{"compound": "Co5B2P", "space_group": "Fmmm, orthorhombic", "system": "palladium incorporated on the cobalt sublattice (Pd_Co) (4-fold site), 1/20 substitution", "method": "PBEsol", "remark": "doubtful: it relaxed to a cell whose proportions differ from the given one's by over 8%", "DOS near E_F (about ±0.4 eV) [states/eV per atom]": 0.931, "spin polarization around the Fermi energy [%]": -20.28, "net magnetic moment of the simulation cell (spin only) [Bohr magnetons]": 6.322, "highest spin moment of any atom [Bohr magnetons]": 0.580}